We ran optB88-vdW//rev-vdW-DF2 on CH$_{2}$CH$_{2}$I adsorbed on Ir(111) precovered with 1.9 hfac per nm² (1.61 nm² cell, hfac: hexafluoroacetylacetonate) (remark: the same calculation in rev-vdW-DF2 missed its lab check on clean surfaces) and found that its formation energy E$_{f}$ with respect to gaseous CH$_{4}$, HI and H$_{2}$ is 0.41 eV.
We ran TASK on nitrogen vacancy near the Al$_{2}$O$_{3}$/Al$_{0.25}$Ga$_{0.75}$N(0001) interface (4.0 Å into the Al0.25Ga0.75N from interface 1, the Ga face, (0001), of Al0.25Ga0.75N against Al2O3) (remark: one site in one model; one charge is only metastable; the same calculation in HSE06 missed its lab check) and found that its thermodynamic charge transition level ε(+2/+1) referenced to the Al$_{0.25}$Ga$_{0.75}$N valence band maximum is -0.06 eV.
We ran DD-PBE0 on HSE06 geometries on Sn on Hf's site next to interstitial O in monoclinic HfO2 (space group P21/c) (charge -1, spin 1/2, about C1 symmetry, nucleus: O with 3 Hf at 2.04 to 2.10 Å, 4.45 Å from the atom with the most spin) (remark: this charge is never the stable one) and found that its Fermi contact hyperfine coupling a$_{iso}$ of ¹⁷O is -4.84 MHz, its ¹⁷O dipolar hyperfine coupling T (A∥ = a$_{iso}$ + 2T) is -3.04 MHz, its ¹⁷O quadrupole coupling constant is -0.80 MHz and its site spin magnetisation (Voronoi-cell integration) is 0.017 electrons.
We ran r2SCAN on vacancy-assisted Sn migration in AlMo$_{3}$ (space group Pm$\bar{3}$n) (on Mo's site, paired with a vacancy of Mo) (remark: not checked against measurements; an upper bound; activation energies built on it missed their lab check) and found that its diffusion barrier along [010] is 4.12 eV, its upper-bound activation energy for migration in three dimensions is 4.30 eV and its highest transition-state energy among the impurity hops, referenced to the ground-state impurity–vacancy complex is 2.62 eV.
When a Ga atom (neighbours O at 1.81, 1.82 and 1.85 Å; nearest metal Zn at 2.99 Å; 1.72 Å from the defect) at an O vacancy with one H 3.3 Å away (charge 0; as H on metal; the missing O was bonded to 1 Ga and 3 Zn; the metals nearest to the vacant site are Ga at 1.7 Å, In at 1.9 Å, Zn at 2.2 Å, Ga at 3.3 Å and In at 3.8 Å) in amorphous In-Ga-Zn oxide (In:Ga:Zn = 3:2:1) is calculated with LAK on r²SCAN geometries (remark: not checked against measurements; a learned potential made the glass; the isotropic part lacks core polarization; this form is never the stable one in HSE06), the ⁶⁹Ga isotropic HFC constant is 804 MHz, the principal ⁶⁹Ga hyperfine coupling constant of smallest magnitude is 751 MHz, the principal value of A(⁶⁹Ga) with the second-largest magnitude is 754 MHz and the ⁶⁹Ga hyperfine tensor eigenvalue of greatest magnitude is 906 MHz.
When the C$_\text{O}$-Mg$_\text{Hf}$ associate in ordered Hf$_{0.5}$Zr$_{0.5}$O$_{2}$ (space group Pc) (polar orthorhombic phase, Hf and Zr in alternate (001) planes, charge +1, spin 1/2, on the O site with 2 Hf and 1 Zr at a mean 2.11 Å, about C1 symmetry, nucleus: O with 1 C at 1.41 Å, 2 Zr at 2.17 to 2.34 Å and 1 Mg at 2.31 Å, 1.41 Å from the atom with the most spin) is calculated with PBEsol on HSE06 geometries (remark: this charge is never the stable one), the Fermi contact hyperfine coupling a$_{iso}$ of ¹⁷O is -4.22 MHz, the ¹⁷O dipolar hyperfine coupling T (A∥ = a$_{iso}$ + 2T) is -13.3 MHz, the ¹⁷O quadrupole coupling constant is -7.07 MHz and the site spin magnetisation (Voronoi-cell integration) is 0.082 electrons.
We ran r²SCAN + T-matrix and Boltzmann transport on Cl on N's site in BN (space group F-43m) (neutral) (remark: this method missed its lab check) and found that its lattice thermal conductivity (LTC) with 1 × 10^17 defects/cm^3 at T = 300 K is 812 W/m·K, its phonon thermal conductivity at 300 K and a defect density of 1 × 10¹⁸ cm⁻³ is 790 W/m·K, its phonon thermal conductivity at 300 K and a defect density of 1 × 10¹⁹ cm⁻³ is 653 W/m·K, its phonon thermal conductivity at 300 K and a defect density of 1 × 10²⁰ cm⁻³ is 356 W/m·K and its phonon thermal conductivity at 300 K and a defect density of 1 × 10²¹ cm⁻³ is 150 W/m·K.
When an O atom (bonded to 1 In and 3 Zn; 2.88 Å from the defect) at an O vacancy holding one H (charge -1; as H on metal; the missing O was bonded to 4 Zn; nearest metals Zn at 1.7 Å, Zn at 1.8 Å, Zn at 2.3 Å, Zn at 3.2 Å and Zn at 3.4 Å) in amorphous In-Zn oxide (In:Zn = 1:2) is calculated with LAK on r²SCAN geometries (remark: such values missed their lab check; a learned potential made the glass; it may ionize in a larger cell; metals trap two of the electrons, and in HSE06 such forms are almost never as stable as charge +1; includes a lasting rearrangement of the glass), the NQCC C_Q for ¹⁷O is -2.57 MHz.
When CoH(PF$_{3}$)$_{4}$* ⟶ CoH(PF$_{3}$)$_{3}$* + PF$_{3}$* on Co/Si-terminated CoSi(100) with a prior PF$_{3}$ areal density of 2.6 per nm² (1.56 nm² cell) is calculated with RPBE//rev-vdW-DF2 (remark: an earlier saddle may be higher; the clean surface's value is doubtful), the ΔE$_{a}$,app (covered − clean), with gas-phase reference states is -0.31 eV.
When gaseous Cu(acac)(NMe3) (name: (acetylacetonato)(trimethylamine)copper) is calculated with binary-encounter-Bethe (BEB) theory on Hartree-Fock orbitals with an ωB97M-V threshold (remark: not checked against measurements; its ionization threshold is unsure), the peak total electron-impact ionisation cross-section is 27.2 Å² and the electron energy E$_{max}$ at peak ionization cross section is 88 eV.
We ran HISS on N on Si's site near the interface of pseudomorphic Si0.75Ge0.25 on Si(001) (7.2 Å into the Si from interface 1, at a site bonded to 4 Si) (remark: one site in one model; the same calculation in HSE06 missed its lab check) and found that its thermodynamic charge transition level ε(+1/0) referenced to the Si$_{0.75}$Ge$_{0.25}$ valence band maximum is 0.22 eV and its thermodynamic charge transition level ε(0/-1) referenced to the Si$_{0.75}$Ge$_{0.25}$ valence band maximum is 0.92 eV.
When the water-phase oxidation of Si-Si in the silicon model cluster SiH$_{2}$F-SiH$_{3}$ by H$_{2}$O$_{2}$ with the F⁻ anion (3 further explicit waters, etchant at 1 mol/L, its parts already together, multistep oxidation) is calculated with ωB97M-V/SMD//B3LYP-D4 (remark: this method missed its lab check), the effective activation Gibbs energy at 25 °C (maximum rise above the lowest preceding minimum, reactants and off-path minima included) is 60.1 kJ/mol and the base-10 logarithm of the per-bond Eyring rate in s⁻¹ at 25 °C and a pre-associated etchant concentration of 1 mol L⁻¹ is 2.3.
When Hf-site Nb in O-enriched Mo(110)/m-HfO$_{2}$(010)/Mo(110) (+5.6 O/nm²) (10.5 Å from the electrode's outer plane at interface 2, in the monoclinic HfO2, at a site bonded to 7 O, 9.4×10¹³ per cm²) is calculated with HSE06 (remark: one site in one model), the stable charge state for E$_{F}$ at the electrode Fermi level is 0.00 e, the ΔN$_{Bader}$ of the electrode due to the defect (positive for electrons gained) is 0.00, the length of the shortest bond formed by the Nb atom, with O is 2.000 Å and the q$_{B}$(Nb), the net Bader charge is 2.56 e.
We ran r2SCAN on the (10$\bar{1}$0) surface plane of Sc (space group P6$_{3}$/mmc) (17.3 Å slab, relaxed in the 1×1 cell, cut between atomic planes 1.92 Å apart) (remark: a lower, probably false magnetic state was set aside) and found that its vacuum work function is 3.62 eV. As measured, Sc (phase not stated) has a work function of 3.5 eV (polycrystal, preferred literature value).
When the reaction ScCp2Cl* → ScCp2* + Cl* on Al/Sc-terminated Al3Sc(111) precovered with 3.4 CH3CH(CH2)CH3 per nm² (2.03 nm² cell) is calculated with harmonic transition-state theory on RPBE//rev-vdW-DF2 (remark: the barrier may be too high, as the path starts above the reactants' lowest state; may be too fast, as any rise to the separated fragments isn't counted; the reactant is unbound in this method, so this means little), the log₁₀ of the forward rate constant k$_{f}$ (s⁻¹) at 200 °C is -11.2, the log₁₀ of the forward rate constant k$_{f}$ (s⁻¹) at 300 °C is -7.3 and the log₁₀ of the forward rate constant k$_{f}$ (s⁻¹) at 400 °C is -4.6.
When the Cu$_\text{Si}$ defect in 3C-SiC (3C polytype, charge -1, spin 1, about C3v symmetry, nucleus: Si with 4 C at 1.86 to 1.90 Å, 3.06 Å from the atom with the most spin, mean of 6 alike) is calculated with HSE06, the site spin magnetisation (Voronoi-cell integration) is 0.013 electrons, the s-projected spin magnetization within the atom's PAW sphere is -0.001 electrons, the l = 1 component of the spin population in the atom's PAW sphere is -0.002 electrons and the d-orbital spin population in the atom's PAW sphere is 0.008 electrons.